Simulation summary

[r²SCAN] Pd₆Sn₂Si (palladium tin silicide) (space group P6̄2m, hexagonal), (101̄0) facet, d_slab = 18.0 Å: average nearest-neighbor distance = 2.539 Å, vertical distance between the film's topmost and bottommost nuclei = 16.19 Å, minimum distance between any two atoms = 2.401 Å
[HSE06] SrLa₂SnO₆ (strontium lanthanum tin oxide) (space group P2₁/c, monoclinic), (001) facet, d_slab = 9.0 Å: average nearest-neighbor distance = 2.158 Å, vertical distance between the film's topmost and bottommost nuclei = 7.686 Å, minimum distance between any two atoms = 1.980 Å
[r²SCAN] Rh-Pt-Pd-Ga compound RhPtPd₂Ga₂ (space group Pmc2₁, orthorhombic), (110) facet, d_slab = 10.8 Å: average nearest-neighbor distance = 2.490 Å, vertical distance between the film's topmost and bottommost nuclei = 9.559 Å, minimum distance between any two atoms = 2.426 Å
[r²SCAN] rammelsbergite (NiAs2) (space group Pnnm), (100) surface, 7.1 Å film: average nearest-neighbor distance = 2.286 Å, vertical distance between the film's topmost and bottommost nuclei = 6.627 Å, minimum distance between any two atoms = 2.248 Å
[PBEsol] Fe-Ni compound Fe₄Ni₅ (space group Immm, orthorhombic), (010) facet, d_slab = 8.8 Å: average nearest-neighbor distance = 2.393 Å, minimum distance between any two atoms = 2.320 Å
[r²SCAN] La-Au-Ga-Sn compound LaAu₂GaSn (space group P4/nmm, tetragonal), (100) facet, d_slab = 4.5 Å: average nearest-neighbor distance = 2.711 Å, vertical distance between the film's topmost and bottommost nuclei = 3.175 Å, minimum distance between any two atoms = 2.534 Å
[r²SCAN] NiGe (nickel germanide) (space group P4/nmm, tetragonal), (001) facet, d_slab = 4.8 Å: average nearest-neighbor distance = 2.326 Å, vertical distance between the film's topmost and bottommost nuclei = 3.154 Å, minimum distance between any two atoms = 2.326 Å
[PBEsol] Au2AgZn, (110) film, about 10 Å thick, with Cu for the outermost Ag: average nearest-neighbor distance = 2.653 Å, out-of-plane distance between the outermost atoms = 8.769 Å, nearest-neighbour separation between a substitutional atom and the host film = 2.634 Å
[r²SCAN] Mo₂BC (space group Cmcm, orthorhombic), (100) facet, d_slab = 7.7 Å: average nearest-neighbor distance = 1.991 Å, vertical distance between the film's topmost and bottommost nuclei = 6.395 Å, minimum distance between any two atoms = 1.710 Å
[r²SCAN] Pd5Ni (space group P4/mmm), (110) surface, 7.7 Å film: average nearest-neighbor distance = 2.631 Å, vertical distance between the film's topmost and bottommost nuclei = 5.824 Å, minimum distance between any two atoms = 2.490 Å
[PBEsol] Ca₄Sn₂N (calcium tin nitride), slab cut parallel to the (001) plane, thickness ≈ 7 Å, indices referred to the ordered cell, Mg substituted for the outermost Ca: average nearest-neighbor distance = 2.505 Å, out-of-plane distance between the outermost atoms = 4.297 Å, nearest-neighbour separation between a substitutional atom and the host film = 2.081 Å
[PBEsol] LuBiO₄ (lutetium bismuth oxide) (space group P2/c, monoclinic), (001) facet, d_slab = 5.4 Å: average nearest-neighbor distance = 2.045 Å, vertical distance between the film's topmost and bottommost nuclei = 4.717 Å, minimum distance between any two atoms = 2.007 Å
[r²SCAN] HfNb2CN2 (space group I4mm), (100) surface, 9.4 Å film: average nearest-neighbor distance = 2.129 Å, vertical distance between the film's topmost and bottommost nuclei = 7.934 Å, minimum distance between any two atoms = 1.999 Å
[r²SCAN] Sr-Pt-Al compound Sr₂Pt₂Al₃ (space group C2/m, monoclinic), (001) facet, d_slab = 6.5 Å: average nearest-neighbor distance = 2.703 Å, vertical distance between the film's topmost and bottommost nuclei = 5.170 Å, minimum distance between any two atoms = 2.500 Å
[r²SCAN] TiMo (space group Pmmn), (001) surface, 8.9 Å film: average nearest-neighbor distance = 2.645 Å, vertical distance between the film's topmost and bottommost nuclei = 6.588 Å, minimum distance between any two atoms = 2.567 Å
[r²SCAN] Hf-Zr-Ga compound HfZr₂Ga₂ (space group P4/mbm, tetragonal), (100) facet, d_slab = 10.8 Å: average nearest-neighbor distance = 2.711 Å, vertical distance between the film's topmost and bottommost nuclei = 9.550 Å, minimum distance between any two atoms = 2.558 Å
[r2SCAN+D3(BJ)] TaPdTe5 (space group Cmcm), sheet, 1 layer: average nearest-neighbor distance = 2.737 Å, out-of-plane distance between the outermost atoms = 4.482 Å, a-axis lattice constant = 3.746 Å, lattice constant b = 15.51 Å
[r2SCAN+D3(BJ)] MoReS₃Te (space group Pm, monoclinic), 2D form, 2 ML: average nearest-neighbor distance = 2.434 Å, out-of-plane distance between the outermost atoms = 10.01 Å, mean interlayer distance = 6.457 Å
[PBEsol] Zr-Pd-Cu compound ZrPd₂Cu, slab cut parallel to the (100) plane, ~8 Å thick ({110} of the parent tetragonal lattice), outermost Cu replaced by Ag: average nearest-neighbor distance = 2.728 Å, out-of-plane distance between the outermost atoms = 6.465 Å, nearest-neighbour separation between a substitutional atom and the host film = 2.866 Å
[HSE06] LiBaGaP₂ (lithium barium gallium phosphide) (space group C2/m, monoclinic), (100) facet, d_slab = 16.2 Å: average nearest-neighbor distance = 2.545 Å, vertical distance between the film's topmost and bottommost nuclei = 14.74 Å, minimum distance between any two atoms = 2.262 Å
[HSE06] ordered Mg₀.₅Cd₀.₅S (space group Cm, monoclinic), (010) facet, d_slab = 4.1 Å: average nearest-neighbor distance = 2.387 Å, vertical distance between the film's topmost and bottommost nuclei = 2.498 Å, minimum distance between any two atoms = 2.359 Å
[r²SCAN] V-Mo-Au compound V₂MoAu (space group P4/mmm, tetragonal), (110) facet, d_slab = 4.4 Å: average nearest-neighbor distance = 2.432 Å, vertical distance between the film's topmost and bottommost nuclei = 2.565 Å, minimum distance between any two atoms = 2.343 Å
[r²SCAN] TaNb2Ge2 (space group P4/mbm), (100) surface, 6.8 Å film: average nearest-neighbor distance = 2.627 Å, vertical distance between the film's topmost and bottommost nuclei = 5.517 Å, minimum distance between any two atoms = 2.602 Å
[r²SCAN] CaPdAs2 (space group Cmcm), (001) surface, 4.6 Å film: average nearest-neighbor distance = 2.615 Å, vertical distance between the film's topmost and bottommost nuclei = 2.696 Å, minimum distance between any two atoms = 2.429 Å